trigonal Bi₂PrCd₃ (space group P3̄m1, trigonal) by DFT-PBEsol → density 9.515 g/cm³, mean distance to the nearest neighbour 3.115 Å, lattice constant a 5.213 Å, lattice constant c 6.644 Å, mean distance from the Cd site to its first shell of neighbours 3.286 Å
BaCuPS4 (space group I-4), +3% biaxial strain in the (001) plane by DFT-r2SCAN → volume 26 Å³ per atom
monoclinic C₂H₉N₄Te₄P (space group Cc, monoclinic) by rVV10 (remark: without LO-TO splitting) → highest zone-center phonon frequency 3412 cm⁻¹
Sr2Ni6Sn (space group C2/m), -0.5% uniaxial strain along [100] by HSE03 → calculated band gap 0.0 eV
tetragonal copper nitroprusside (CuFeC₅N₆O), +1.6% biaxial strain in the (110) plane, other dimensions held by DFT-r2SCAN → largest spin moment on one atom 0.710 μB, energy relative to the unstrained cell 2.246 meV/atom, mean in-plane stress, positive in tension 1.440 GPa
rhombohedral ZrCaN₂ (space group R3̄m, rhombohedral), on the lattice of SrZrN2 by DFT (LDA) (remark: without LO-TO splitting) → highest zone-center phonon frequency 558 cm⁻¹
monoclinic Ni₃Fe₄Pt (space group C2, monoclinic), +1.5% uniaxial strain along [100] by PET-OMat-S (machine-learned potential) → energy relative to the unstrained cell 1.771 meV/atom, uniaxial stress, positive in tension 3.051 GPa
monoclinic CdVBr₄ (space group C2/m, monoclinic), spins 120° spiral by HSE06+D3(BJ) → net magnetic moment 0.0 μB per atom
body-centered cubic rhodium metal by r2SCAN+SOC (remark: doubtful) → density of states within about 0.2 eV of the Fermi level 1.533 states/eV per atom, largest spin moment on one atom 0.768 μB
orthorhombic Pd₂Mo (space group Cmcm, orthorhombic) by DFT-PBEsol → formation energy -0.1 eV per atom
Gd2S3-type yttria, -0.8% biaxial strain in the (001) plane by DFT-HSE06 → calculated band gap 4.3 eV [observed: unstrained Y2O3 (Ia-3): band gap = 5.6 eV (approximate value)]
monoclinic Sn₈PdAgNi₄ (space group C2/m, monoclinic), -1% biaxial strain in the (001) plane by DFT-r2SCAN → lattice constant a 17.80 Å, lattice constant b 4.141 Å, lattice constant c 7.356 Å, density 8.639 g/cm³, mean distance to the nearest neighbour 2.606 Å, shortest distance from Ag to its first shell of neighbours 2.612 Å